crystal & case & functional & remark & energy gained by binding 2 separate interstitial H atoms from 2.1 Å into a-Al2O3 (positive if bound), EF at the middle of the a-Al2O3 band gap [eV] \\
\hline
oxygen vacancy with 2 incorporated hydrogen atoms near the interface of amorphous Al2O3 on amorphous SiO2 & in the amorphous Al2O3, 5.2 Å away from interface 1 & hybrid DFT (HSE06) & one site in one model; a nearby site is lower; a lower state of another sort isn't counted; includes a wider rearrangement of the stack; a lower structure may be missing; not checked against measurements & 2.05 \\